Simulation summary

| Compound | Space group | Case | Method | Result |
|---|---|---|---|---|
| C1 Cr2 | I4/mcm, #140 | - | r²SCAN-L | DOS within ~0.4 eV of EF 0.887 states/eV per atom |
| CaPt3PdB | P6/mmm | Sr substituting for Ca (18-fold site), 25% Sr | WC | DOS within ~0.4 eV of EF 0.476 states/eV per atom |
| Pt1 Zn3 | Pmmn, #59 | Au_Pt, 1 in every 8 substituted | N12 | DOS within ~0.4 eV of EF 0.274 states/eV per atom |
| La2Pd3IrSn4 | C222 | - | optB88-vdW | DOS within ~0.4 eV of EF 0.609 states/eV per atom |
| La2AgGa2 | C2/m | neutral Ga vacancy (9-fold site), 30-atom cell | r²SCAN+SOC | DOS within ~0.4 eV of EF 0.761 states/eV per atom |
| Bi2 Pd9 Zn1 | P4/mmm, #123 | - | DFT-r2SCAN | DOS within ~0.4 eV of EF 0.466 states/eV per atom |
| Nb6 Ta1 Ti1 | Amm2, #38 | - | DFT-HSE06 | DOS within ~0.4 eV of EF 1.147 states/eV per atom |
| Al11 Co1 | P-3m1, #164 | - | DFT-r2SCAN | DOS within ~0.4 eV of EF 0.419 states/eV per atom; spin polarization P close to the Fermi level -12.88 %; maximum site-projected spin moment 1.067 μ_B |
| C6 Nb2 Si3 W1 | P3m1, #156 | Nb_W[0], 48-atom supercell | r²SCAN+SOC | DOS within ~0.4 eV of EF 0.237 states/eV per atom |
| Al1 Au2 In1 Pd2 Ti2 | P-4m2, #115 | In_Al[0], 32-atom supercell | HISS | DOS within ~0.4 eV of EF 0.406 states/eV per atom |
| B4 Re1 U1 | Cmmm, #65 | Nb_U, 1 in every 4 substituted | TASK | DOS within ~0.4 eV of EF 0.520 states/eV per atom |
| Ag1 La2 Pd1 Sb4 | P-4m2, #115 | - | DFT-HSE06 | DOS within ~0.4 eV of EF 0.409 states/eV per atom |
| Ni1 Rh3 | I4/mmm, #139 | V_Ni[0], 32-atom supercell | DFT-HSE06 | DOS within ~0.4 eV of EF 0.639 states/eV per atom; spin polarization P close to the Fermi level -13.10 %; M_tot per cell 15.3 μ_B; maximum site-projected spin moment 1.423 μ_B |
| Pt2 S3 Se5 Ti2 | Pm, #6 | As_S (site 3 of 3), 1 in every 6 substituted | rVV10 | DOS within ~0.4 eV of EF 0.433 states/eV per atom |
| Ba2Ru7O18 | P-1 | Co substituting for Ru (site 3 of 4), 1 in 7 | SOGGA | DOS within ~0.4 eV of EF 0.709 states/eV per atom; spin polarization P close to the Fermi level -0.65 %; M_tot per cell 2.895 μ_B; maximum site-projected spin moment 0.863 μ_B |
| Ir2 La1 Sb1 Sn1 | Cmme, #67 | Ga_Sn, 1 in every 6 substituted | DFT-PBEsol | DOS within ~0.4 eV of EF 0.612 states/eV per atom |
| Nb11W | Immm | neutral Nb vacancy (site 5 of 5), 36-atom cell | DFT-HSE06 | DOS within ~0.4 eV of EF 1.054 states/eV per atom |
| Ag1 La5 Sn2 | I4/mmm, #139 | La_Sn[0], 32-atom supercell | mBEEF | DOS within ~0.4 eV of EF 1.091 states/eV per atom |
| La1 Mg1 Ni2 Si2 | C2/m, #12 | - | HSEsol | DOS within ~0.4 eV of EF 0.465 states/eV per atom |
| As1 Ir1 O1 Y1 | P4/nmm, #129 | - | vdW-DF3-opt1 | DOS within ~0.4 eV of EF 0.321 states/eV per atom |
| In3 Pt2 | P-3m1, #164 | Hf_In (11-fold site), 16.7% Hf-doped | MS0 | DOS within ~0.4 eV of EF 0.277 states/eV per atom |
| Au1 Ba1 Ge1 | P6_3/mmc, #194 | Rb_Ba, 5.56% Rb-doped | DFT (LDA) | DOS within ~0.4 eV of EF 0.720 states/eV per atom |
| Mg3AgIn | Pm-3m | - | DFT (LDA) | DOS within ~0.4 eV of EF 0.320 states/eV per atom |
| TaPd9Sb2 | P4/mmm | neutral Sb vacancy, 24-atom cell | DFT-HSE06 | DOS within ~0.4 eV of EF 0.305 states/eV per atom |
| Mo3 Re1 Se8 | Imm2, #44 | P_Se (site 4 of 4), 1 in every 16 substituted | DFT (LDA) | DOS within ~0.4 eV of EF 0.213 states/eV per atom |
| LaPdZnGe2 | I-4m2 | In substituting for Zn, 1 in 5 | DFT-r2SCAN | DOS within ~0.4 eV of EF 0.229 states/eV per atom |
| AlB2-type CrB2 | P6/mmm | Re substituting for Cr, 1 in 8 | v2-sregTM | DOS within ~0.4 eV of EF 0.483 states/eV per atom; spin polarization P close to the Fermi level 33.67 %; M_tot per cell 12.69 μ_B; maximum site-projected spin moment 1.918 μ_B |
| HfNi4Al3 | R-3m | Cd substituting for Al (8-fold site), 1 in 12 | HSE12s | DOS within ~0.4 eV of EF 0.355 states/eV per atom |
| S2 Se2 Sn1 Ti1 | Imm2, #44 | Sb_Ti, 1 in every 6 substituted | DFT-PBEsol | DOS within ~0.4 eV of EF 0.300 states/eV per atom |
| B1 W1 | C2/c, #15 | - | DFT (LDA) | DOS within ~0.4 eV of EF 0.379 states/eV per atom |
| Cr1 Ir8 | I4/mmm, #139 | - | r²SCAN+rVV10+SOC | DOS within ~0.4 eV of EF 0.819 states/eV per atom |
| BaGaP2O8 | C2/m | - | N12 | DOS within ~0.4 eV of EF 0.731 states/eV per atom |